First-principles data

Q: What does HSE give for NaGaTe₂ (space group P4̄m2, no. 115) ((001) plane strained biaxially by -1%)?
A: The calculated minimum vertical band gap is 1.244 eV, the median of the energy distribution of optical transitions is 5.404 eV, the E(ε) − E(0) is 1.225 meV/atom and the half-trace of the in-plane stress tensor (compression negative) is -0.528 GPa.